DFT results

| compound | space group | case | functional | remark | result | lab value |
|---|---|---|---|---|---|---|
| Au4 Cu1 Ga2 Sr1 | R-3m | - | DFT (PBEsol) | - | second-order elastic constant C33 93.66 GPa; second-order elastic constant C44 20.18 GPa; ν_H 0.365; polycrystalline P-wave velocity 3.161 km/s; polycrystalline transverse sound velocity 1.456 km/s; Debye characteristic temperature from elastic data 182.8 K | - |
| Si1 Ti1 | Cmmm | - | HSEsol | - | mean density of states in a window of roughly ±0.2 eV centred on E_F 0.398 states/eV per atom; average Fermi velocity 5.340 10⁵ m/s | - |
| HfZrS2Te2 | C2/m | - | optB88-vdW | - | mean density of states in a window of roughly ±0.2 eV centred on E_F 0.137 states/eV per atom | - |
| Mo1 Pt4 Rh4 | I4/mmm | - | SevenNet-0 (machine-learned potential) | - | wavenumber of the lowest-lying optical phonon at the Brillouin zone centre (negative if imaginary) 40.63 cm⁻¹ | - |
| Ni3 Si1 | I4/mmm | (100) face, 8.7 Å thick layer | HSE03 | - | workfunction 4.7 eV | - |
| Br1 I1 Pb1 | R-3m | tellurium at the iodine position, sublattice concentration 1/8 | LAK | - | net spin magnetic moment per cell 1 μ_B; largest atomic spin magnetic moment 0.292 μ_B | - |
| Ag2 Al1 Au5 | Pbam | - | PET-OMAD-S (machine-learned potential) | - | Hill shear modulus 23.66 GPa; modulus of elasticity (Hill average) 67.18 GPa; ν_H 0.419; polycrystalline P-wave velocity 3.333 km/s; polycrystalline transverse sound velocity 1.242 km/s; Debye characteristic temperature from elastic data 164.5 K | - |
| Ag3 In2 Sn2 | C2/m | (001) face, 9.6 Å thick layer | r2SCAN meta-GGA | - | surface energy γ 0.4 J/m2 | - |
| Al3 Ga1 Ge2 Mg2 N8 | Cm | - | r2SCAN meta-GGA | doubtful | direction-averaged hole mass m_h (harmonic mean) 0.937 m_0 | - |
| Al1 Mn1 Te4 | P2/m | free-standing 2D crystal, 2 ML | HSE06 hybrid DFT | - | magnetic moment 0.5 μ_B/atom | - |
| Mo2 S6 Te2 W1 Zr1 | Cm | - | rVV10 | - | mean density of states in a window of roughly ±0.4 eV centred on E_F 0.477 states/eV per atom; ΔE_mix vs. Imm2 W3ZrS6Te2 and Imm2 Mo3ZrS6Te2 4.889 meV per atom | - |
| Cu2 Ge1 Te4 Zn1 | I-42m | zirconium at the zinc position, sublattice concentration 1/4 | DFT-LDA | doubtful: it includes the strain energy of another functional's geometry | energy of substitution 0.2 eV | - |
| Au8 Cu1 | I4/mmm | (001) face, 3.9 Å thick layer | EAM (force field) | - | surface energy γ 1.5 J/m2 | - |
| Ag3 Bi8 Cd1 S15 | Cm | distant dopant pair | HSE06 hybrid DFT | - | calculated largest E_g near the Fermi energy 1.345 eV; calculated E_LUMO − E_HOMO 0.000 eV | - |
| Bi3 Sb1 Te2 | C2/c | (010) face, 7.0 Å thick layer | DFT (PBEsol) | - | nearest-neighbor distance averaged over all atoms 3.046 angstrom; z_max − z_min of the slab's atomic positions 4.557 angstrom; shortest interatomic distance d_min 2.988 angstrom | - |
| CdZn3S3Se | P1 | - | DFT (PBEsol) | - | average volume per atom 21 Å³ per atom | - |
| Cu1 Hf1 Sc1 | P4/nmm | - | r2SCAN meta-GGA | - | formation energy from the elements -0.1 eV/atom | - |
| Al3 Ta4 | P6/mmm | tungsten at the tantalum position (8-fold site), sublattice concentration 1/16 | r²SCAN+D3(BJ)+SOC | doubtful: it includes the strain energy of another functional's geometry | energy of substitution 0.5 eV | - |
| Ge1 Mg2 O6 Si1 | P2_1/c | (010) face, 10.1 Å thick layer | r²SCAN+rVV10 | - | CBM depth below vacuum 3.3 eV | - |
| TiMoN | P4/nmm | - | PET-MAD-S 1.6 (machine-learned potential) | - | Hill shear modulus 128.8 GPa; modulus of elasticity (Hill average) 327.3 GPa; second-order elastic constant C11 404.4 GPa; second-order elastic constant C12 131.7 GPa; second-order elastic constant C13 159.5 GPa; second-order elastic constant C33 435.7 GPa | - |
| C2 Ta1 V1 | P3 | neutral carbon interstitial, 36-atom host supercell, chemical potentials taken from the elemental phases | HSE06 hybrid DFT | doubtful: it includes the strain energy of another functional's geometry | E_form -0.5 eV | - |
| Mg1 O5 Si2 | Cmcm | (001) face, 19.2 Å thick layer | r²SCAN+D3(BJ)-ATM | - | IP 7.6 eV | - |
| Au4Ag3Al | P4/mmm | (110) surface, 4.2 Å film | r2SCAN meta-GGA | - | workfunction 4.7 eV | - |
| As1 B3 P2 | P3m1 | (11-20) face, 9.8 Å thick layer | DFT-LDA | - | IP 5.6 eV | - |
| F4 Pd1 | Fdd2 | (100) face, 11.5 Å thick layer | DFT (PBEsol) | - | surface energy γ 0.9 J/m2 | - |
| Al1 Ba2 Mg3 | R-3m | neutral antisite magnesium on the barium sublattice, 24-atom host supercell, chemical potentials taken from the elemental phases | PET-OMAD-S (machine-learned potential) | - | E_form 0.7 eV | - |
| Ca1 Ge3 Rh6 Sb1 | P-6m2 | neutral boron at an interstitial site, 33-atom simulation cell | r²SCAN+D3(BJ)-ATM+SOC | - | mean density of states in a window of roughly ±0.4 eV centred on E_F 0.372 states/eV per atom | - |
| NiAlGe | F-43m | (110) surface, 7.9 Å film | HSE06 hybrid DFT | doubtful: it includes the strain energy of another functional's geometry | surface energy γ 1.6 J/m2 | - |
| MnGa2SbO8 | Cmmm | neutral O vacancy (next to 1 Ga, 1 Mn and 1 Sb), 24-atom cell, from the pure elements | HSE06 hybrid DFT | doubtful: it includes the strain energy of another functional's geometry | E_form -0.4 eV | - |
| CdZn5Te6 | P3m1 | neutral Zn vacancy (site 5 of 5), 36-atom cell, from the pure elements | PET-OMat-S (machine-learned potential) | - | E_form 2.1 eV | - |
| Pu | Fddd | (010) surface, 12.4 Å film | MS-B86bl | - | mean density of states in a window of roughly ±0.2 eV centred on E_F 2.602 states/eV per atom | - |
| Cu1 Nb2 O6 | P-1 | gold at the copper position, sublattice concentration 1/4 | HSE06 hybrid DFT | not the ground state; doubtful | calculated largest E_g near the Fermi energy 2.001 eV | undoped Cu1 Nb2 O6 (phase not stated): band gap = 1.9 eV |